Calculated properties

Al2O3/Si(001) stack, Si atom (bonded to 4 Si at 2.35 to 2.36 Å; 8.6 Å into the Si from the interface) in a stack by HSE06 ΔSCF (remark: atoms' shifts narrowly missed their lab check; one small model of the interface; the frozen core made Si's shifts 12% too large in test molecules) => Si 2p chemical shift from the average binding energy in the bulk-like region of the elemental Si 0.01 eV
wz-Al0.75Sc0.25N alloyed with As at an anion fraction of 8.33%, zero stress, one Al36Sc12N44As4 special quasirandom structure (SQS), single-domain by PBEsol (remark: the same calculation in r2SCAN+rVV10 missed its lab check) => piezoelectric strain constant d33 16.4 pm/V, piezoelectric strain constant d31 -5.6 pm/V, piezoelectric strain constant d15 -2.6 pm/V, substrate-clamped piezoelectric response d33,f along c 10.92 pm/V
low-density amorphous SiO2 network, one H2O molecule, site of lowest insertion energy in one supercell, nearest atom of the unperturbed glass 2.45 Å from its center, tightest contact H–O 2.06 Å by r2SCAN on r2SCAN+rVV10 geometries (remark: not checked against measurements; the glass is a bond-switching model) => ΔE_sol (free gas → dissolved state, negative if exothermic) -0.39 eV
breakdown of SiH2OH already adsorbed on molybdenum (321) into SiH2* and OH* by harmonic transition-state theory on optB88-vdW//rev-vdW-DF2 (remark: the same calculation in rev-vdW-DF2 missed its lab check on barriers) => log10 of the rate constant of the forward reaction in s⁻¹ at 200 °C 8.7, log10 of the rate constant of the forward reaction in s⁻¹ at 300 °C 9.4, log10 of the rate constant of the forward reaction in s⁻¹ at 400 °C 9.8, lg(k_rev/s⁻¹) at 300 °C, site-normalised, unit coverages 3.3
elementary step COH* + * → OH* + C* on Cu(111) by r2SCAN+rVV10//rev-vdW-DF2 (remark: not checked against measurements) => reaction energy relative to isolated adsorbed species, without coadsorbate interactions 0.68 eV
Ni(CO)2 adsorbed on Ni-terminated δ-Ni2Si(100) (axes b < a < c) by rev-vdW-DF2 => Bader net charge Q_ads -0.42 e, ΔWF on adsorption, 1.05 nm² per adsorbate 0.55 eV, highest harmonic vibrational frequency of the adsorbate 1894 cm-1
a-InGaZnO (In:Ga:Zn = 4:1:1), O atom (neighbours Ga at 1.85 Å (which has 3 O), Zn at 2.04 Å (4 O), Ga at 2.09 Å (5 O), In at 2.21 Å (5 O); 2.8 Å from the defect) at an O vacancy (charge +1; the missing O was bonded to 1 In, 1 Ga and 2 Zn; nearest metals Ga at 1.7 Å, Zn at 2.3 Å, In at 2.4 Å, Zn at 2.5 Å and Zn at 3.3 Å) by LAK on r2SCAN geometries (remark: a learned potential made the glass; it may ionize in a larger cell; this form is never the stable one in HSE06) => local s spin magnetization inside the PAW sphere 0.005 electrons, atomic p spin population (PAW sphere) 0.046 electrons
β-Ga2O3 (space group C2/m), N on O's site next to a vacancy of Ga, charge +3, spin 1/2, on the Ga site with 4 O at a mean 1.84 Å and the O site with 3 Ga at a mean 1.91 Å, about Cs symmetry, nucleus: O with 3 Ga at 1.86 to 1.92 Å, 3.89 Å from the atom with the most spin by r2SCAN on HSE06 geometries (remark: in a test radical the isotropic part was over 25% off the all-electron value) => ¹⁷O isotropic hyperfine coupling constant -10.1 MHz, ¹⁷O axial hyperfine parameter b with A∥ = a + 2b -1.70 MHz